{"formula": "α-trilithium nitride", "xc": "derived from r²SCAN and from AFQMC on cohesion (with the RPA's size correction)", "volume-normalised AFQMC cohesive energy [eV/Å³]": 0.265}
{"formula": "CaCu2S2", "sg": "P-3m1", "xc": "derived from r²SCAN and from AFQMC on cohesion (with the RPA's size correction)", "volume-normalised AFQMC cohesive energy [eV/Å³]": 0.2388}
{"formula": "NbBO4", "sg": "I41/amd", "xc": "derived from r²SCAN and from AFQMC on cohesion (with the RPA's size correction)", "volume-normalised AFQMC cohesive energy [eV/Å³]": 0.7677}
{"formula": "SrCa2O3", "sg": "P-3m1", "xc": "derived from r²SCAN and from AFQMC on cohesion (with the RPA's size correction)", "volume-normalised AFQMC cohesive energy [eV/Å³]": 0.3616}
{"formula": "NaSrP", "sg": "F-43m, #216", "xc": "derived from r²SCAN and from AFQMC on cohesion (with the RPA's size correction)", "volume-normalised AFQMC cohesive energy [eV/Å³]": 0.1038}
{"formula": "AgMg2GaTe4", "sg": "I-42m", "xc": "derived from r²SCAN and from AFQMC on cohesion (with the RPA's size correction)", "volume-normalised AFQMC cohesive energy [eV/Å³]": 0.0929}
{"formula": "SrZrN₂", "sg": "R-3m, #166", "xc": "derived from r²SCAN and from AFQMC on cohesion (with the RPA's size correction)", "volume-normalised AFQMC cohesive energy [eV/Å³]": 0.4076}
{"formula": "alpha-LiMgP", "xc": "derived from r²SCAN and from AFQMC on cohesion (with the RPA's size correction)", "volume-normalised AFQMC cohesive energy [eV/Å³]": 0.1762}
{"formula": "ordered Ga₀.₂₅Al₀.₇₅N", "sg": "Pm, #6", "xc": "derived from r²SCAN and from AFQMC on cohesion (with the RPA's size correction)", "volume-normalised AFQMC cohesive energy [eV/Å³]": 0.5202}
{"formula": "NaBC", "sg": "P6₃/mmc, #194", "xc": "derived from r²SCAN and from AFQMC on cohesion (with the RPA's size correction)", "volume-normalised AFQMC cohesive energy [eV/Å³]": 0.5245}
{"formula": "alpha-lithium boronitride", "xc": "derived from r²SCAN and from AFQMC on cohesion (with the RPA's size correction)", "volume-normalised AFQMC cohesive energy [eV/Å³]": 0.4733}